ordered CuIn0.5Ga0.5Te2 (I-4) was studied in the study of doping limits (r2SCAN, against HSE06's band edges), where its CBM energy minus n-type Fermi-level pinning energy equals 0.43 eV, its p-type doping limit above the VBM equals -0.30 eV and its larger of the n-type and p-type doping limits equals 0.43 eV. ZnInAsSe (R3m) was studied in the study of doping limits (r2SCAN+rVV10, against HSE06's band edges), where its CBM energy minus n-type Fermi-level pinning energy equals -0.04 eV. Within the study of doping limits (r2SCAN+rVV10, against HSE06's band edges), ordered In1.5Al0.5O3 (R-3) is found to have a CBM energy minus n-type Fermi-level pinning energy of -1.40 eV and a p-type doping limit above the VBM of 0.83 eV. Within the study of doping limits (r2SCAN, against HSE06's band edges), NaLa2TaO6 (P21/c) is found to have a CBM energy minus n-type Fermi-level pinning energy of 1.07 eV, a p-type doping limit above the VBM of 1.62 eV and a lower of the n-type and p-type doping limits of 1.07 eV. magnesium boride (MgB4) (Pnma) was studied in the study of doping limits (r2SCAN+rVV10, against HSE06's band edges), where its CBM energy minus n-type Fermi-level pinning energy equals 0.11 eV, its p-type doping limit above the VBM equals -1.89 eV and its lower of the n-type and p-type doping limits equals -1.89 eV. Within the study of doping limits (r2SCAN+rVV10, against HSE06's band edges), CdSb4Te7 (P-3m1) is found to have a CBM energy minus n-type Fermi-level pinning energy of 0.38 eV and a p-type doping limit above the VBM of 0.12 eV. Within the study of doping limits (r2SCAN+rVV10, against HSE06's band edges), Pb3Te2Se (P-3m1) is found to have a CBM energy minus n-type Fermi-level pinning energy of -0.03 eV. spinel Y2CdSe4 was studied in the study of doping limits (r2SCAN+rVV10, against HSE06's band edges), where its CBM energy minus n-type Fermi-level pinning energy equals -0.81 eV and its p-type doping limit above the VBM equals 0.37 eV. Within the study of doping limits (r2SCAN, against HSE06's band edges), Ruddlesden-Popper Ba2SnO4 (I4/mmm) is found to have a CBM energy minus n-type Fermi-level pinning energy of 0.04 eV, a p-type doping limit above the VBM of 0.82 eV and a lower of the n-type and p-type doping limits of 0.04 eV. Within the study of doping limits (r2SCAN, against HSE06's band edges), Ag2S2O7 (P-1) is found to have a CBM energy minus n-type Fermi-level pinning energy of 2.20 eV. Within the study of doping limits (r2SCAN, against HSE06's band edges), Ca3Al2O6 (I4/mmm) is found to have a CBM energy minus n-type Fermi-level pinning energy of 0.68 eV, a p-type doping limit above the VBM of 0.32 eV and a lower of the n-type and p-type doping limits of 0.32 eV. Within the study of doping limits (r2SCAN, against HSE06's band edges), zinc titanium nitride (ZnTiN2) (Pna2_1) is found to have a CBM energy minus n-type Fermi-level pinning energy of 0.91 eV and a p-type doping limit above the VBM of 1.55 eV. Within the study of doping limits (r2SCAN+rVV10, against HSE06's band edges), Zn2GaO2N (Cmc21) is found to have a CBM energy minus n-type Fermi-level pinning energy of -0.638 eV and a p-type doping limit above the VBM of 2.19 eV. T2-MgAl2C2 (P-3m1) was studied in the study of doping limits (r2SCAN, against HSE06's band edges), where its CBM energy minus n-type Fermi-level pinning energy equals 0.224 eV and its p-type doping limit above the VBM equals -0.09 eV. indium arsenide (InAs) was studied in the study of doping limits (r2SCAN+rVV10, against HSE06's band edges), where its CBM energy minus n-type Fermi-level pinning energy equals -1.23 eV, its p-type doping limit above the VBM equals -0.75 eV and its lower of the n-type and p-type doping limits equals -1.23 eV. CdCN2 (R-3m) was studied in the study of doping limits (r2SCAN+rVV10, against HSE06's band edges), where its CBM energy minus n-type Fermi-level pinning energy equals 0.96 eV and its p-type doping limit above the VBM equals 0.35 eV.